Ir adatom on Cu(110)
functional: transition-state theory on r²SCAN+rVV10
remark: this method missed its lab check on barriers; the adatom is metastable, as it's lower once it enters or rearranges the surface; the prefactor is assumed, and may be tenfold off
site-exchange rate per path with a top-layer atom, 25 °C: 6.7e+07 s⁻¹
site-exchange rate per path with a top-layer atom, 100 °C: 5.4e+08 s⁻¹
site-exchange rate per path with a top-layer atom, 250 °C: 5.8e+09 s⁻¹
site-exchange rate per path with a top-layer atom, 400 °C: 2.1e+10 s⁻¹

Ru monomer on a monolayer of Mo strained pseudomorphically to Ta(110)
functional: transition-state theory on PBEsol with r²SCAN+rVV10's prefactor
remark: not checked against measurements; the added element's arrangement is assumed; the prefactor is assumed, and may be tenfold off
site-exchange rate per path with a top-layer atom, 25 °C: 8.3e-07 s⁻¹
site-exchange rate per path with a top-layer atom, 100 °C: 0.0043 s⁻¹
site-exchange rate per path with a top-layer atom, 250 °C: 74 s⁻¹
site-exchange rate per path with a top-layer atom, 400 °C: 17000 s⁻¹

lone Co adatom on the Si-alloyed Ru(0001) surface, with Si in 25% of top-layer sites
functional: transition-state theory on RPBE with PBEsol's prefactor
remark: not checked against measurements; the added element's arrangement is assumed; the prefactor is assumed, and may be tenfold off
site-exchange rate per path with a top-layer atom, 25 °C: 81 s⁻¹
site-exchange rate per path with a top-layer atom, 100 °C: 12000 s⁻¹
site-exchange rate per path with a top-layer atom, 250 °C: 3.5e+06 s⁻¹
site-exchange rate per path with a top-layer atom, 400 °C: 8.2e+07 s⁻¹

isolated Mo adatom on Mo(110) with in-surface Ir at a concentration of 1/4 ML
functional: transition-state theory on PBEsol with r²SCAN+rVV10's prefactor
remark: not checked against measurements; the added element's arrangement is assumed; the prefactor is assumed, and may be tenfold off
site-exchange rate per path with a top-layer atom, 25 °C: 9.2e-19 s⁻¹
site-exchange rate per path with a top-layer atom, 100 °C: 1.3e-12 s⁻¹
site-exchange rate per path with a top-layer atom, 250 °C: 1.3e-05 s⁻¹
site-exchange rate per path with a top-layer atom, 400 °C: 0.095 s⁻¹

single Cu adatom on a pseudomorphic Cu monolayer on W(110)
functional: transition-state theory on r²SCAN+rVV10
remark: not checked against measurements; the added element's arrangement is assumed; the prefactor is assumed, and may be tenfold off; only a scale, as the barrier is under 3 kT
site-exchange rate per path with a top-layer atom, 25 °C: 6.4e+11 s⁻¹
site-exchange rate per path with a top-layer atom, 100 °C: 8.1e+11 s⁻¹
site-exchange rate per path with a top-layer atom, 250 °C: 1.1e+12 s⁻¹
site-exchange rate per path with a top-layer atom, 400 °C: 1.2e+12 s⁻¹